## substrate-free Hf<sub>0.5</sub>Zr<sub>0.5</sub>O<sub>2</sub> film with a thickness of 6 cation layers, cut parallel to the (010) plane of the polar Pca21 crystal, pristine surfaces, applied biaxial strain +1.5%, c-axis polarization, Hf and Zr occupying alternate cation planes
r²SCAN+rVV10 results
remark: not checked against measurements; it may have no barrier to the lower form; only metastable
interlayer spacing between cation layers 1 and 2 (numbered from the surface, averaged over both faces): 2.222 Å
interlayer spacing between cation layers 2 and 3 (numbered from the surface, averaged over both faces): 2.679 Å
interlayer spacing between cation layers 3 and 4 (numbered from the surface, averaged over both faces): 2.292 Å

## m-HfO<sub>2</sub> (100) slab in vacuum (P21/c, 12 cation layers), clean surface
r²SCAN+rVV10 results
remark: not checked against measurements
interlayer spacing between cation layers 1 and 2 (numbered from the surface, averaged over both faces): 2.189 Å
interlayer spacing between cation layers 2 and 3 (numbered from the surface, averaged over both faces): 2.786 Å
interlayer spacing between cation layers 3 and 4 (numbered from the surface, averaged over both faces): 2.237 Å
interlayer spacing between cation layers 4 and 5 (numbered from the surface, averaged over both faces): 2.782 Å
interlayer spacing between cation layers 5 and 6 (numbered from the surface, averaged over both faces): 2.239 Å
interlayer spacing between cation layers 6 and 7 (numbered from the surface, averaged over both faces): 2.781 Å